Calculated properties

Calculations on CH₃N(CH₃)CH₂CH on the Ni/Si-terminated NiSi(010) surface (b < a < c setting) with optB88-vdW//rev-vdW-DF2 (remark: the same calculation in rev-vdW-DF2 missed its lab check) yield a formation energy relative to CH₄(g), NH₃(g) and H₂(g) of 2.39 eV.
With r2SCAN+rVV10//rev-vdW-DF2, we obtain for AlH[MeC(NMe)2] on the Co(0001) surface (Me-amd: N,N'-dimethylacetamidinate) (remark: the same calculation in rev-vdW-DF2 missed its lab check) an energy of formation from Al(s), CH₄(g), NH₃(g) and H₂(g) of 2.06 eV.
Calculations on CCC on Al-terminated Al₃Ta(110) with RPBE//rev-vdW-DF2 (remark: the same calculation in rev-vdW-DF2 missed its lab check) yield an E_form using CH₄ gas and H₂ gas as references of 5.29 eV.
Calculations on CH2CHCCH2 adsorbed on Rh(111) with rev-vdW-DF2 (remark: this method missed its lab check) yield an E_form using CH₄ gas and H₂ gas as references of 2.93 eV.